| compound | space group | functional | net magnetic moment μ [Bohr magnetons per atom] |
|---|---|---|---|
| La₂CrVO₆ | #123 | vdW-DF-cx | 0.46 |